Formula & Functional & Remark & Result \\
\hline
hexagonal PbI$_2$(0001) [4H polytype] covered by tetragonal LaSF(001) & r2SCAN+rVV10 with HSE06 band edges & - & valence band offset of LaSF with respect to PbI$_2$ -0.266 eV; conduction band offset of LaSF with respect to PbI$_2$ -0.111 eV \\
rhombohedral RbLuO$_2$(10$\bar{1}$4)/cubic InP(110) interface & r2SCAN+rVV10 & - & work per unit area to separate the interface into two free surfaces 0.547 J/m²; smallest cross-interface atomic separation 2.13 angstrom; dipole potential step across the interface -1.99 eV \\
PtSeS on Cu2WS4 & HSE06 with r2SCAN's spin-orbit shift & - & calculated bandgap of Cu$_2$WS$_4$ 2.48 eV; calculated bandgap of PtSeS 2.11 eV \\
monoclinic NbAs$_2$(10$\bar{1}$)/cubic Xe(100) interface & r2SCAN+rVV10 & this method failed a lab check: work of separation & work per unit area to separate the interface into two free surfaces 0.169 J/m² \\
Fm-3m Pb(110) on Ia-3 Dy2O3(110) & r2SCAN+rVV10 & this method failed a lab check: work of separation & work per unit area to separate the interface into two free surfaces 0.676 J/m² \\
P42/mnm MoO2(101) on I4/mcm Nb5Si3(101) & r2SCAN+rVV10 & - & work per unit area to separate the interface into two free surfaces 3.58 J/m²; smallest cross-interface atomic separation 2.07 angstrom \\
W(111) [Im$\bar{3}$m]/hexagonal WSe$_2$(0001) Schottky contact & r2SCAN+rVV10 with HSE06 band edges & this method failed a lab check: a barrier's change between two metals on one substrate & Schottky barrier Φ$_n$ 0.612 eV; Schottky barrier Φ$_p$ 0.803 eV \\
cubic PbF$_2$(110) covered by orthorhombic In$_4$Se$_3$(010) & r2SCAN+rVV10 with HSE06 band edges & - & valence band offset of In$_4$Se$_3$ with respect to PbF$_2$ 3.64 eV; conduction band offset of In$_4$Se$_3$ with respect to PbF$_2$ -1.17 eV \\